Relaxed structures from a DFT study of interstitial Mg at the perfect basal screw dislocation in AlN (P63mc)

They can include metastable forms and reference structures, such as a clean host or a free molecule. Learned potentials proposed many of the starting structures, and made any amorphous part.

The defect in the perfect supercell (Al288MgN288, charge +2), relaxed in r2SCAN:
577
Lattice="16.144 -14.9349 0 16.144 14.9349 0 0 0 12.4276" pbc="T T T"
N 17.91 -13.056 0
Al 14.343 -12.464 0
N 14.356 -10.566 0
N 19.728 -10.541 0
Al 12.56 -9.975 0
Al 17.917 -9.947 0
N 12.567 -8.076 0
N 17.941 -8.064 0
N 23.316 -8.062 0
Al 8.976 -7.484 0
Al 14.359 -7.484 0
Al 19.731 -7.463 0
N 8.977 -5.573 0
N 14.363 -5.586 0
N 19.736 -5.574 0
N 25.108 -5.577 0
Al 7.186 -4.999 0
Al 12.571 -5.003 0
Al 17.942 -4.984 0
Al 23.317 -4.979 0
N 7.197 -3.065 0
N 12.57 -3.101 0
N 17.943 -3.088 0
N 23.316 -3.084 0
N 28.691 -3.095 0
Al 9.039 -2.58 0
Al 3.576 -2.534 0
Al 14.366 -2.507 0
Al 19.735 -2.493 0
Al 25.108 -2.495 0
N 9.112 -0.673 0
N 3.636 -0.582 0
N 14.366 -0.608 0
N 19.735 -0.595 0
N 25.11 -0.597 0
N 30.491 -0.61 0
Al 7.398 -0.202 0
Al 1.776 -0.017 0
Al 12.581 -0.024 0
Al 17.943 -0.008 0
Al 23.318 -0.005 0
Al 28.692 -0.016 0
Mg 5.385 0.879 0
N 7.151 1.824 0
N 12.556 1.876 0
N 17.939 1.892 0
N 23.319 1.895 0
N 28.699 1.884 0
Al 3.483 2.549 0
Al 8.983 2.465 0
Al 14.355 2.472 0
Al 19.732 2.482 0
Al 25.112 2.48 0
N 8.954 4.354 0
N 14.344 4.371 0
N 19.731 4.385 0
N 25.114 4.383 0
Al 7.182 4.993 0
Al 12.554 4.961 0
Al 17.936 4.965 0
Al 23.321 4.97 0
N 12.547 6.858 0
N 17.936 6.869 0
N 23.322 6.878 0
Al 14.341 7.448 0
Al 8.969 7.466 0
Al 19.728 7.455 0
N 14.339 9.349 0
N 19.729 9.371 0
Al 12.545 9.94 0
Al 17.924 9.932 0
N 17.935 11.846 0
Al 14.337 12.424 0
N 6.252 -0.582 1.508
N 4.498 1.823 1.531
N 17.03 9.349 1.55
N 15.241 -13.06 1.556
Al 17.016 -12.461 1.564
N 11.663 -10.56 1.554
N 17.045 -10.567 1.553
Al 15.244 -9.972 1.555
Al 20.625 -9.942 1.56
N 9.872 -8.066 1.553
N 15.255 -8.076 1.554
N 20.629 -8.063 1.554
Al 11.671 -7.491 1.554
Al 17.044 -7.475 1.557
Al 22.423 -7.463 1.556
N 6.278 -5.563 1.551
N 11.675 -5.591 1.555
N 17.05 -5.581 1.555
N 22.422 -5.574 1.554
Al 9.886 -5.016 1.563
Al 15.256 -4.993 1.555
Al 20.629 -4.979 1.554
Al 26.004 -4.986 1.554
N 4.476 -3.066 1.566
N 9.892 -3.116 1.569
N 15.256 -3.095 1.555
N 20.629 -3.084 1.554
N 26.003 -3.089 1.553
Al 6.283 -2.533 1.558
Al 11.689 -2.519 1.56
Al 17.049 -2.499 1.554
Al 22.421 -2.492 1.554
Al 27.794 -2.503 1.553
N 0.902 -0.614 1.554
N 11.695 -0.617 1.563
N 17.049 -0.6 1.554
N 22.422 -0.595 1.553
N 27.799 -0.604 1.552
Al 9.928 -0.028 1.58
Al 15.259 -0.015 1.555
Al 20.63 -0.005 1.553
Al 26.005 -0.009 1.553
Al 31.377 -0.024 1.554
N 9.862 1.868 1.552
N 15.248 1.885 1.554
N 20.629 1.895 1.553
N 26.009 1.89 1.553
Al 11.67 2.47 1.553
Al 17.043 2.477 1.553
Al 22.422 2.483 1.553
Al 27.8 2.475 1.554
Al 6.332 2.55 1.642
N 6.28 4.395 1.558
N 11.651 4.366 1.552
N 17.038 4.378 1.553
N 22.422 4.386 1.552
Al 9.865 4.964 1.554
Al 15.243 4.961 1.553
Al 20.628 4.969 1.553
Al 26.013 4.965 1.553
N 9.857 6.858 1.552
N 15.239 6.861 1.553
N 20.628 6.877 1.552
Al 17.032 7.446 1.552
Al 11.653 7.452 1.553
Al 22.424 7.456 1.553
N 11.65 9.349 1.553
Al 15.232 9.933 1.553
Al 20.623 9.934 1.558
N 15.237 11.836 1.553
Al 17.024 12.414 1.557
Al 4.372 -0.203 1.738
N 17.941 -13.068 3.103
Al 14.341 -12.464 3.11
N 14.355 -10.567 3.107
N 19.74 -10.581 3.097
Al 12.559 -9.974 3.108
Al 17.938 -9.971 3.108
N 12.565 -8.075 3.108
N 17.946 -8.078 3.106
N 23.317 -8.064 3.109
Al 8.975 -7.488 3.109
Al 14.358 -7.485 3.109
Al 19.732 -7.469 3.11
N 8.973 -5.584 3.11
N 14.362 -5.587 3.108
N 19.736 -5.577 3.108
N 25.108 -5.58 3.106
Al 7.183 -5.003 3.111
Al 12.571 -5.002 3.11
Al 17.943 -4.985 3.109
Al 23.317 -4.982 3.108
N 7.178 -3.089 3.104
N 12.572 -3.102 3.113
N 17.943 -3.089 3.108
N 23.316 -3.086 3.107
N 28.689 -3.096 3.106
Al 8.984 -2.521 3.11
Al 14.366 -2.507 3.11
Al 19.735 -2.494 3.108
Al 25.108 -2.496 3.107
N 8.968 -0.614 3.096
N 14.365 -0.607 3.111
N 19.735 -0.596 3.107
N 25.11 -0.598 3.106
N 30.487 -0.611 3.105
Al 1.735 -0.03 3.136
Al 7.184 -0.019 3.115
Al 12.581 -0.02 3.117
Al 17.943 -0.009 3.108
Al 23.317 -0.005 3.106
Al 28.69 -0.017 3.106
N 7.19 1.877 3.129
N 12.557 1.879 3.107
N 17.939 1.891 3.107
N 23.318 1.895 3.106
N 28.698 1.883 3.107
Al 3.58 2.465 3.114
Al 8.992 2.473 3.119
Al 14.355 2.473 3.107
Al 19.732 2.481 3.106
Al 25.112 2.479 3.107
N 8.966 4.367 3.107
N 14.345 4.371 3.106
N 19.73 4.383 3.105
N 25.115 4.381 3.106
Al 7.186 4.989 3.125
Al 12.553 4.96 3.107
Al 17.935 4.964 3.107
Al 23.321 4.966 3.106
N 12.547 6.858 3.106
N 17.933 6.867 3.106
N 23.321 6.871 3.104
Al 14.341 7.446 3.106
Al 19.727 7.449 3.107
Al 8.969 7.462 3.108
N 14.339 9.347 3.106
N 19.725 9.36 3.107
Al 12.545 9.939 3.107
Al 17.916 9.916 3.11
N 17.91 11.817 3.113
Al 14.335 12.422 3.108
Al 3.551 -2.583 3.154
N 3.513 -0.676 3.218
N 15.246 -13.057 4.66
Al 17.034 -12.466 4.664
N 11.663 -10.561 4.66
N 17.048 -10.571 4.659
Al 15.249 -9.975 4.66
Al 20.629 -9.97 4.661
N 9.872 -8.071 4.661
N 15.256 -8.078 4.66
N 20.629 -8.078 4.659
Al 11.668 -7.488 4.661
Al 17.046 -7.482 4.661
Al 22.42 -7.471 4.663
N 6.282 -5.585 4.66
N 11.668 -5.587 4.661
N 17.05 -5.585 4.661
N 22.421 -5.578 4.661
Al 9.877 -5.003 4.663
Al 15.257 -4.995 4.662
Al 20.63 -4.982 4.662
Al 26.003 -4.989 4.661
N 4.488 -3.121 4.675
N 9.873 -3.098 4.662
N 15.258 -3.096 4.663
N 20.63 -3.086 4.661
N 26.001 -3.091 4.66
Al 6.278 -2.526 4.665
Al 11.673 -2.514 4.662
Al 17.05 -2.5 4.662
Al 22.422 -2.493 4.66
Al 27.792 -2.504 4.66
N 0.863 -0.622 4.674
N 6.269 -0.616 4.652
N 11.664 -0.612 4.66
N 17.049 -0.601 4.662
N 22.423 -0.595 4.66
N 27.796 -0.605 4.658
Al 4.477 -0.031 4.702
Al 9.876 -0.027 4.664
Al 15.258 -0.015 4.663
Al 20.631 -0.005 4.66
Al 26.003 -0.01 4.659
Al 31.362 -0.023 4.667
N 4.486 1.866 4.656
N 9.871 1.872 4.664
N 15.248 1.885 4.66
N 20.629 1.895 4.66
N 26.008 1.889 4.66
Al 6.28 2.473 4.678
Al 11.669 2.469 4.663
Al 17.043 2.476 4.66
Al 22.422 2.481 4.66
Al 27.8 2.474 4.661
N 6.278 4.366 4.66
N 11.655 4.367 4.66
N 17.037 4.376 4.659
N 22.423 4.383 4.66
Al 9.868 4.964 4.663
Al 15.242 4.959 4.66
Al 20.628 4.965 4.66
Al 26.013 4.962 4.661
N 9.858 6.859 4.66
N 15.237 6.858 4.66
N 20.628 6.869 4.659
Al 17.03 7.441 4.662
Al 22.425 7.445 4.661
Al 11.654 7.451 4.66
N 11.65 9.349 4.66
N 17.026 9.341 4.663
Al 15.23 9.929 4.662
Al 20.629 9.913 4.669
N 15.228 11.83 4.663
Al 17.013 12.41 4.668
N 17.938 -13.067 6.214
Al 14.344 -12.463 6.214
N 14.356 -10.566 6.214
N 19.735 -10.573 6.214
Al 12.56 -9.974 6.214
Al 17.938 -9.973 6.214
N 12.565 -8.075 6.214
N 17.944 -8.079 6.214
N 23.315 -8.074 6.214
Al 8.975 -7.488 6.214
Al 14.358 -7.486 6.214
Al 19.733 -7.478 6.214
N 8.975 -5.584 6.214
N 14.36 -5.587 6.214
N 19.737 -5.583 6.214
N 25.107 -5.582 6.214
Al 7.183 -5.006 6.214
Al 12.568 -5 6.214
Al 17.944 -4.989 6.214
Al 23.317 -4.983 6.214
N 7.18 -3.098 6.214
N 12.566 -3.099 6.214
N 17.945 -3.092 6.214
N 23.316 -3.087 6.214
N 28.685 -3.098 6.214
Al 3.575 -2.533 6.214
Al 8.978 -2.518 6.214
Al 14.362 -2.507 6.214
Al 19.735 -2.494 6.214
Al 25.108 -2.497 6.214
N 3.57 -0.628 6.214
N 8.967 -0.615 6.214
N 14.356 -0.607 6.214
N 19.736 -0.596 6.214
N 25.11 -0.598 6.214
N 30.472 -0.612 6.214
Al 1.771 -0.032 6.214
Al 7.181 -0.031 6.214
Al 12.566 -0.022 6.214
Al 17.945 -0.009 6.214
Al 23.317 -0.006 6.214
Al 28.683 -0.016 6.214
N 7.177 1.868 6.214
N 12.56 1.877 6.214
N 17.939 1.891 6.214
N 23.318 1.894 6.214
N 28.698 1.884 6.214
Al 3.579 2.469 6.214
Al 8.976 2.468 6.214
Al 14.355 2.471 6.214
Al 19.733 2.48 6.214
Al 25.112 2.478 6.214
N 8.965 4.365 6.214
N 14.346 4.37 6.214
N 19.731 4.382 6.214
N 25.115 4.378 6.214
Al 7.177 4.968 6.214
Al 12.555 4.96 6.214
Al 17.934 4.959 6.214
Al 23.322 4.963 6.214
N 12.546 6.857 6.214
N 17.931 6.859 6.214
N 23.323 6.866 6.214
Al 14.34 7.445 6.214
Al 19.724 7.438 6.214
Al 8.966 7.458 6.214
N 14.336 9.344 6.214
N 19.722 9.339 6.214
Al 12.543 9.938 6.214
Al 17.925 9.922 6.214
N 17.927 11.827 6.214
Al 14.328 12.421 6.214
Al 4.477 -0.031 7.726
Al 6.28 2.473 7.75
N 15.246 -13.057 7.767
Al 17.034 -12.466 7.763
N 11.663 -10.561 7.767
N 17.048 -10.571 7.769
Al 15.249 -9.975 7.767
Al 20.629 -9.97 7.766
N 9.872 -8.071 7.767
N 15.256 -8.078 7.767
N 20.629 -8.078 7.769
Al 11.668 -7.488 7.767
Al 17.046 -7.482 7.766
Al 22.42 -7.471 7.764
N 6.282 -5.585 7.768
N 11.668 -5.587 7.767
N 17.05 -5.585 7.767
N 22.421 -5.578 7.767
Al 9.877 -5.003 7.765
Al 15.257 -4.995 7.766
Al 20.63 -4.982 7.766
Al 26.003 -4.989 7.767
N 4.488 -3.121 7.753
N 9.873 -3.098 7.766
N 15.258 -3.096 7.765
N 20.63 -3.086 7.767
N 26.001 -3.091 7.768
Al 6.278 -2.525 7.763
Al 11.673 -2.514 7.766
Al 17.05 -2.5 7.766
Al 22.422 -2.493 7.767
Al 27.792 -2.504 7.768
N 0.863 -0.622 7.754
N 6.269 -0.616 7.776
N 11.664 -0.612 7.768
N 17.049 -0.601 7.766
N 22.423 -0.595 7.768
N 27.796 -0.605 7.769
Al 9.876 -0.027 7.764
Al 15.258 -0.015 7.765
Al 20.631 -0.005 7.768
Al 26.003 -0.01 7.768
Al 31.362 -0.023 7.761
N 4.486 1.866 7.772
N 9.871 1.872 7.764
N 15.248 1.885 7.767
N 20.629 1.895 7.768
N 26.008 1.889 7.768
Al 11.669 2.469 7.765
Al 17.043 2.476 7.768
Al 22.422 2.481 7.768
Al 27.8 2.474 7.767
N 6.278 4.366 7.768
N 11.655 4.367 7.768
N 17.037 4.376 7.769
N 22.423 4.383 7.768
Al 9.868 4.964 7.764
Al 15.242 4.959 7.768
Al 20.628 4.965 7.768
Al 26.013 4.962 7.767
N 9.858 6.859 7.768
N 15.237 6.858 7.768
N 20.628 6.869 7.769
Al 17.03 7.441 7.766
Al 22.425 7.445 7.767
Al 11.654 7.451 7.767
N 11.65 9.349 7.768
N 17.027 9.341 7.764
Al 15.23 9.929 7.766
Al 20.629 9.913 7.758
N 15.228 11.83 7.765
Al 17.013 12.41 7.76
N 3.513 -0.676 9.21
N 17.941 -13.068 9.324
Al 14.341 -12.464 9.318
N 14.355 -10.567 9.32
N 19.74 -10.581 9.331
Al 12.559 -9.974 9.319
Al 17.938 -9.971 9.32
N 12.565 -8.075 9.319
N 17.946 -8.078 9.321
N 23.317 -8.064 9.319
Al 8.975 -7.488 9.319
Al 14.358 -7.485 9.319
Al 19.732 -7.469 9.317
N 8.973 -5.584 9.318
N 14.362 -5.587 9.32
N 19.736 -5.577 9.32
N 25.108 -5.58 9.321
Al 7.183 -5.003 9.317
Al 12.571 -5.002 9.318
Al 17.943 -4.985 9.319
Al 23.317 -4.982 9.319
N 7.178 -3.088 9.324
N 12.572 -3.102 9.315
N 17.943 -3.089 9.32
N 23.316 -3.086 9.321
N 28.689 -3.096 9.321
Al 3.551 -2.583 9.274
Al 8.984 -2.521 9.318
Al 14.366 -2.507 9.318
Al 19.735 -2.494 9.32
Al 25.108 -2.496 9.321
N 8.968 -0.614 9.332
N 14.365 -0.607 9.317
N 19.735 -0.596 9.32
N 25.11 -0.598 9.322
N 30.487 -0.611 9.322
Al 1.735 -0.03 9.291
Al 7.184 -0.019 9.313
Al 12.581 -0.02 9.311
Al 17.943 -0.009 9.32
Al 23.317 -0.005 9.321
Al 28.69 -0.017 9.321
N 7.19 1.877 9.299
N 12.557 1.879 9.321
N 17.939 1.891 9.321
N 23.318 1.895 9.321
N 28.698 1.883 9.32
Al 3.58 2.465 9.314
Al 8.992 2.473 9.309
Al 14.355 2.473 9.321
Al 19.732 2.481 9.322
Al 25.112 2.479 9.321
N 8.966 4.367 9.321
N 14.345 4.371 9.322
N 19.73 4.383 9.322
N 25.115 4.381 9.321
Al 7.186 4.989 9.303
Al 12.553 4.96 9.321
Al 17.935 4.964 9.321
Al 23.321 4.966 9.322
N 12.547 6.858 9.322
N 17.933 6.867 9.322
N 23.321 6.871 9.323
Al 14.341 7.446 9.321
Al 19.727 7.449 9.321
Al 8.969 7.462 9.32
N 14.339 9.347 9.322
N 19.725 9.36 9.321
Al 12.545 9.939 9.321
Al 17.916 9.916 9.318
N 17.91 11.817 9.315
Al 14.335 12.422 9.32
Al 4.372 -0.203 10.69
Al 9.928 -0.028 10.848
Al 6.332 2.55 10.786
N 15.241 -13.06 10.872
Al 17.016 -12.461 10.863
N 11.663 -10.56 10.874
N 17.045 -10.567 10.874
Al 15.244 -9.972 10.873
Al 20.625 -9.942 10.868
N 9.872 -8.066 10.874
N 15.255 -8.076 10.874
N 20.629 -8.063 10.874
Al 11.671 -7.491 10.873
Al 17.044 -7.475 10.871
Al 22.423 -7.463 10.872
N 6.278 -5.563 10.877
N 11.675 -5.591 10.873
N 17.05 -5.581 10.873
N 22.422 -5.574 10.874
Al 9.886 -5.016 10.865
Al 15.256 -4.993 10.873
Al 20.629 -4.979 10.873
Al 26.004 -4.986 10.874
N 4.476 -3.066 10.861
N 9.892 -3.116 10.859
N 15.256 -3.095 10.873
N 20.629 -3.084 10.874
N 26.003 -3.089 10.874
Al 6.283 -2.533 10.87
Al 11.689 -2.519 10.868
Al 17.049 -2.499 10.874
Al 22.421 -2.492 10.874
Al 27.794 -2.503 10.874
N 0.902 -0.614 10.874
N 6.252 -0.582 10.92
N 11.695 -0.617 10.865
N 17.049 -0.6 10.874
N 22.422 -0.595 10.874
N 27.799 -0.604 10.875
Al 15.259 -0.015 10.873
Al 20.63 -0.005 10.874
Al 26.005 -0.009 10.875
Al 31.377 -0.024 10.874
N 4.498 1.823 10.896
N 9.862 1.868 10.875
N 15.248 1.885 10.874
N 20.629 1.895 10.875
N 26.009 1.89 10.874
Al 11.67 2.47 10.875
Al 17.043 2.477 10.874
Al 22.422 2.483 10.875
Al 27.8 2.475 10.874
N 6.28 4.395 10.87
N 11.651 4.366 10.876
N 17.038 4.378 10.875
N 22.422 4.386 10.875
Al 9.865 4.964 10.874
Al 15.243 4.961 10.875
Al 20.628 4.969 10.875
Al 26.013 4.965 10.874
N 9.857 6.858 10.876
N 15.239 6.861 10.875
N 20.628 6.877 10.875
Al 17.032 7.446 10.876
Al 11.653 7.452 10.875
Al 22.424 7.456 10.874
N 11.65 9.349 10.875
N 17.03 9.349 10.878
Al 15.232 9.933 10.874
Al 20.623 9.934 10.87
N 15.237 11.836 10.875
Al 17.024 12.414 10.87
